Compound & System & Method & Remark & Result \\
\hline
amorphous SiO$_2$ with 4.1 OH/nm² & band of the Si-O stretch of O bonded to Hf and Si (the lower in wavenumber of 2 such; 3 modes per cell) at the reacting site after the step O-H* + (O)2Hf(NEtMe)2* → (O)3Hf(NEtMe)* + HNEtMe (earlier: Hf(NEtMe)4 binds at O-H and loses NEtMe as HNEtMe, then the grafted group loses NEtMe as HNEtMe to another O-H), in-plane cell area of 1.5 nm² & PBEsol & one small patch, and a learned potential made the glass; the product may have lower forms & mean length of the stretching bonds 1.619 Å \\
amorphous phase of In-Ga-Zn-O with 5:1:3 cation stoichiometry & O atom (bonded to 4 In; 2.69 Å from the defect) at an O vacancy holding one H (charge +1; as H on metal; the missing O was bonded to 4 In; nearest metals In at 2.0 Å, In at 2.0 Å, In at 2.3 Å, In at 3.6 Å and In at 3.6 Å) & r2SCAN & such values missed their lab check; a learned potential made the glass & quadrupole coupling C_Q of ¹⁷O -2.59 MHz; field-gradient asymmetry η 0.57 \\